DFT results

With TPSS, we obtain for Ti3Zn (Pm-3m) (remark: doubtful) an average Fermi velocity of 1.879 10⁵ m/s.
Measurements on SiC (cubic, F-43m) find a smallest direct gap of 6.0 eV (300 K). Calculations on 2H-silicon carbide with PBEsol yield a calculated direct band gap of 3.848 eV.
Calculations on InAgO (P4/mmm) (in the InNaO lattice) with AM05 yield a density of states within about 0.2 eV of the Fermi energy of 0.239 states/eV per atom and an average Fermi velocity of 5.738 10⁵ m/s.
With PBE, we obtain for strontium stannate (Cmmm) (in the SrTiO₃ lattice) a me* of 0.26 m_0.
With PBE, we obtain for MgCu₂SiO₄ (P3̄m1) (remark: doubtful) a density of states within about 0.2 eV of the Fermi energy of 0.362 states/eV per atom.
With PBEsol, we obtain for CoPd2Ni3 (C2) (-1% uniaxial strain along [001]) a cell parameter a of 7.749 Å, a b-axis lattice constant of 4.510 Å, a unit-cell edge length c of 4.815 Å, a mass density of 10.37 g/cm³, an average nearest-neighbor distance ⟨dNN⟩ of 2.503 Å and a minimum first-shell distance around Ni of 2.485 Å.
With revPBE, we obtain for LiAl3 (P63/mmc) (remark: doubtful) a density of states within about 0.2 eV of the Fermi energy of 0.354 states/eV per atom.
Calculations on GaAl₂Sb₃ (P3m1) (+2.4% [0001] uniaxial strain) with PET-OMAD-S (machine-learned potential) yield a lowest zone-center optical phonon frequency (negative if imaginary) of 44.41 cm^-1.
With r2SCAN, we obtain for Ta₅NbN₆ (Cm) (+1% biaxial strain parallel to (010)) an average volume per atom of 12 Å^3/atom.
With LDA, we obtain for Al₂AsSb (P4/mmm) (under an applied pressure of 4 GPa) a calculated VBM–CBM gap of 0.0 eV.
Calculations on KCdSb (P4/nmm) with PET-MAD-S 1.6 (machine-learned potential) yield an average volume per atom of 32 Å^3/atom.
Calculations on VAlO₃ (R32) with MACE-MPA-0 (machine-learned potential) yield a lowest zone-center optical phonon frequency (negative if imaginary) of 180.0 cm^-1.